First-principles data

| crystal | space group | system | theory | result |
|---|---|---|---|---|
| Zn5Ag | P4/mmm | - | HSE12s | density of states within about 0.2 eV of the Fermi level 0.236 states/eV per atom |
| CaAlGaPo4 | #23 | - | HSE06 | formation energy -0.64 eV per atom |
| AuIrO2 | #194 | - | r2SCAN+SOC | hole mass (harmonic mean over directions) 3.353 m_e |
| In2AlAs3 | #44 | constrained to the In2AlP3 lattice | HSE06 | computed band gap 1.77 eV |
| TlAlPAs | #9 | - | TASK | computed smallest direct gap 1.450 eV |
| La3Y3InGa2Ge3 | #5 | +1.5% (001) biaxial strain | r²SCAN | lowest optical phonon at the zone centre (negative if imaginary) 66.56 cm⁻¹ |
| MoPd2 | #139 | constrained to the TaPd2 lattice | PBEsol | resistivity times mean free path, ρλ (in the basal plane) 23.83 10⁻¹⁶ Ω m²; resistivity times mean free path, ρλ (along c) 15.40 10⁻¹⁶ Ω m² |
| BiSbO3 | #33 | - | PBEsol | lowest optical phonon at the zone centre (negative if imaginary) 33.25 cm⁻¹; mean electronic relative permittivity 5.700; long-wavelength refractive index (mean over directions) 2.388 |